DFT results

Compound; Space group; Case; Theory; Longitudinal modulus used as AMSET input [GPa]
GaAlAsP; R3m; temperature: 600, bands: hse06, carriers: holes, doping: 19; strained cells' stresses (r2SCAN); 148
olivine-type dicalcium germanate; -; -; strained cells' stresses (r2SCAN); 157
GaAgTeS; Cc; -; strained cells' stresses (r2SCAN+rVV10); 82
Ba3BiN; P63/mmc; -; strained cells' stresses (r2SCAN+rVV10); 51
TaCuS3; Pnma; -; strained cells' stresses (r2SCAN+rVV10); 94
ScAgSe2; P212121; -; strained cells' stresses (r2SCAN); 97
Cu2PbO2; C2/c; -; strained cells' stresses (r2SCAN); 85
SnLi2S3; Cc; -; strained cells' stresses (r2SCAN); 54
WTeSe; P-3m1; temperature: 900, carriers: electrons, doping: 19; strained cells' stresses (r2SCAN+rVV10); 74
ScCu2YTe4; P2/m; -; strained cells' stresses (r2SCAN+rVV10); 84
Sb2SeS2; R-3m; -; strained cells' stresses (r2SCAN+rVV10); 65
chalcostibite copper antimony disulphide; Pnma; temperature: 600, carriers: electrons, doping: 19; strained cells' stresses (r2SCAN+rVV10); 97
Zn2Ge2AsP3; C2; -; strained cells' stresses (r2SCAN); 150
GaInAg2S4; I-4; -; strained cells' stresses (r2SCAN); 86
CuPbAsO4; P2/c; temperature: 600, bands: hse06, carriers: electrons, doping: 19; strained cells' stresses (r2SCAN+U+rVV10); 74
ordered Hg0.25Zn0.75Se; Pmn21; -; strained cells' stresses (r2SCAN+rVV10); 96
InCu2BSe4; I-4; -; strained cells' stresses (r2SCAN); 118
epsilon-lutetium sesquisulfide; -; -; strained cells' stresses (r2SCAN); 128
MgHgSeS; P3m1; -; strained cells' stresses (r2SCAN+rVV10); 75
Na2GeSe3; P21/c; -; strained cells' stresses (r2SCAN); 31
GeS2; I-42d; -; strained cells' stresses (r2SCAN); 46
ordered Hg0.25Cd0.75Te; P-43m; -; strained cells' stresses (r2SCAN+rVV10); 61
CdCu2SiS4; Pmn21; -; strained cells' stresses (r2SCAN); 121
lead metagermanate (PbGeO3); R-3; -; strained cells' stresses (r2SCAN+rVV10); 91
bismuth orthoniobate (BiNbO4); Pnna; -; strained cells' stresses (r2SCAN+rVV10); 141
BiGeTe3; P-31m; -; strained cells' stresses (r2SCAN+rVV10); 41
pyrite-type CdSe2; -; -; strained cells' stresses (r2SCAN); 85
BiLa3S6; P21/m; temperature: 900, bands: hse06, carriers: holes, doping: 19; strained cells' stresses (r2SCAN); 116
Ag2ZnIn2S5; Cm; -; strained cells' stresses (r2SCAN); 85
ZnBa2N2; I4/mmm; -; strained cells' stresses (r2SCAN); 91
Ga2SiSe; I-42d; -; strained cells' stresses (r2SCAN); 114
hexagonal gallium monosulfide; -; temperature: 300, carriers: holes, doping: 19; strained cells' stresses (r2SCAN+rVV10); 64